DFT results

diamond-cubic Ge (space group Fd-3m), Cr on Ge's site, neutral, 2 unpaired electrons by PBEsol (remark: from a small supercell, whose images affect the defect strongly; the host's gap nearly or wholly closes in this functional; sensitive to a small gap between the defect's levels) → stretching force constant between Cr and Ge (the 4 nearest Ge) 7.1 eV/Å²